First-principles data

## Al2PSb (P3m1)
optB88-vdW results
remark: doubtful: it includes the strain energy of another functional's geometry
formation energy: -0.4 eV per atom

## LiPd7 (Fm-3m)
LAK results
remark: doubtful: it includes the strain energy of another functional's geometry
formation energy: 0.0 eV per atom